Calculated properties

CsLiY₂O₄ [R3m, no. 160], element: Li, temperature: 600, vacancies: 2 / PET-MAD corrected by r2SCAN, by classical dynamics / log10 of Li's tracer diffusion coefficient (or its upper limit) at 600 K with 2% of its sites empty, in dynamics under a potential corrected by DFT: -5.20 cm²/s / log ionic conductivity of Li (or its upper limit) at 600 K with 2% of its sites empty: -0.55 log₁₀ of S/cm / activation energy of Li's diffusion with 2% of its sites empty, in dynamics under a potential corrected by DFT: 0.20 eV